At the LDA level, ordered W0.5Mo0.5Te2 in P-6m2, hexagonal (under biaxial strain of -1.5% in the (0001) plane) shows an energy relative to the unstrained cell of 6.095 meV/atom and a mean in-plane stress, positive in tension of -2.707 GPa.